| formula | symmetry | system | theory | ionisation energy by HSE06 at the most stable face [eV] | electron affinity by HSE06 [eV] |
|---|---|---|---|---|---|
| Y2Sc2O4(OH)2Se | R-3m, #166 | (0001) face | HSE06, as a correction to r2SCAN+rVV10 | 1.62 | -0.92 |